{"formula": "Ge2C3Si3", "sg": "P3m1", "xc": "SevenNet-0 (machine-learned potential)", "remark": "doubtful: the cell and its end members may not have kept one structure", "excess enthalpy over a mechanical mixture of P3m1 Ge5Si3 and P3m1 C5Si3 [meV atom⁻¹]": 51.48}